{"compound": "triclinic MnN2S2", "space_group": "P-1, No. 2", "method": "r2SCAN+rVV10", "incompressibility [GPa]": 20}
{"compound": "tetragonal LaMnSiN", "space_group": "P4/nmm, No. 129", "method": "r2SCAN meta-GGA", "incompressibility [GPa]": 106}
{"compound": "LaMgAuSi2", "space_group": "I-4m2", "method": "r2SCAN meta-GGA", "incompressibility [GPa]": 92}
{"compound": "tetragonal Pd4Ag3Zn", "space_group": "I4/mmm, No. 139", "method": "r2SCAN meta-GGA", "incompressibility [GPa]": 141}
{"compound": "hexagonal NiTa3S6", "space_group": "P6_322, No. 182", "method": "r2SCAN meta-GGA", "incompressibility [GPa]": 93}
{"compound": "tetragonal Zr4CuP", "space_group": "P4/mcc, No. 124", "method": "r2SCAN meta-GGA", "incompressibility [GPa]": 127}
{"compound": "triclinic MgV2O4", "space_group": "P1, No. 1", "method": "r2SCAN+U", "incompressibility [GPa]": 178}
{"compound": "α′-Ag3In", "space_group": "Pm-3m", "method": "r2SCAN meta-GGA", "incompressibility [GPa]": 92}
{"compound": "trigonal CaTiSeO6", "space_group": "P-31c, No. 163", "method": "r2SCAN meta-GGA", "incompressibility [GPa]": 119}
{"compound": "monoclinic PdSO4", "space_group": "Cc, No. 9", "method": "r2SCAN+rVV10", "incompressibility [GPa]": 36}
{"compound": "monoclinic La2ZnAl2", "space_group": "C2/m, No. 12", "method": "r2SCAN meta-GGA", "incompressibility [GPa]": 53}
{"compound": "monoclinic MnCrS4", "space_group": "C2/m, No. 12", "method": "r2SCAN+rVV10", "incompressibility [GPa]": 50}
{"compound": "CuNi2(PO4)2", "space_group": "P-1", "method": "r2SCAN+U", "incompressibility [GPa]": 106}
{"compound": "CaBi2Se4", "space_group": "R-3m", "method": "r2SCAN+rVV10", "incompressibility [GPa]": 36}
{"compound": "monoclinic Ba6Se5S", "space_group": "C2/m, No. 12", "method": "r2SCAN+rVV10", "incompressibility [GPa]": 42}
{"compound": "hexagonal YNbN2", "space_group": "P6_3/mmc, No. 194", "method": "r2SCAN meta-GGA", "incompressibility [GPa]": 247}
{"compound": "BaHf(PO4)2", "space_group": "C2/m", "method": "r2SCAN meta-GGA", "incompressibility [GPa]": 63}
{"compound": "tetragonal NbPt12Al3", "space_group": "P4/mmm, No. 123", "method": "r2SCAN meta-GGA", "incompressibility [GPa]": 250}
{"compound": "trigonal LaInMo2O8", "space_group": "P-3m1, No. 164", "method": "r2SCAN+U", "incompressibility [GPa]": 30}
{"compound": "monoclinic Mg7Zn3", "space_group": "C2/m, No. 12", "method": "r2SCAN meta-GGA", "incompressibility [GPa]": 47}
{"compound": "orthorhombic Nb2BC", "space_group": "Cmcm, No. 63", "method": "r2SCAN meta-GGA", "incompressibility [GPa]": 273}
{"compound": "tetragonal Sr2MgRh4Bi3", "space_group": "P-4m2, No. 115", "method": "r2SCAN meta-GGA", "incompressibility [GPa]": 87}
{"compound": "hexagonal RbZnBe3F9", "space_group": "P-6c2, No. 188", "method": "r2SCAN meta-GGA", "incompressibility [GPa]": 53}
{"compound": "tetragonal LaTiCo", "space_group": "P4/nmm, No. 129", "method": "r2SCAN meta-GGA", "incompressibility [GPa]": 85}
{"compound": "triclinic Th(HSO4)2(SO4)", "space_group": "P-1, No. 2", "method": "r2SCAN meta-GGA", "incompressibility [GPa]": 45}
{"compound": "tetragonal FeNiAl2", "space_group": "P4/mmm, No. 123", "method": "r2SCAN meta-GGA", "incompressibility [GPa]": 140}
{"compound": "hexagonal Ca3PtSn3Ge2", "space_group": "P-62m, No. 189", "method": "r2SCAN meta-GGA", "incompressibility [GPa]": 62}
{"compound": "monoclinic Na6Ge2S7", "space_group": "C2/c, No. 15", "method": "r2SCAN meta-GGA", "incompressibility [GPa]": 26}
{"compound": "tetragonal GaHfSe", "space_group": "P4/nmm, No. 129", "method": "r2SCAN meta-GGA", "incompressibility [GPa]": 115}
{"compound": "tetragonal Ag4TeS4", "space_group": "I4/m, No. 87", "method": "r2SCAN meta-GGA", "incompressibility [GPa]": 54}
{"compound": "monoclinic Ba2CoSi2O7", "method": "r2SCAN+U", "incompressibility [GPa]": 83}
{"compound": "ErTaO4", "space_group": "P2/c", "method": "r2SCAN meta-GGA", "incompressibility [GPa]": 163}